According to r²SCAN, Zn4Pt3Mg2 (#12) has an average QTAIM charge of Mg of 1.62 e, an average QTAIM charge of Pt of -1.34 e and an average QTAIM charge of Zn of 0.19 e. At the r2SCAN+rVV10 level, CsSrYCl6 (P312) shows an average QTAIM charge of Cs of 0.90 e, an average QTAIM charge of Sr of 1.63 e, an average QTAIM charge of Y of 2.19 e and an average QTAIM charge of Cl of -0.79 e.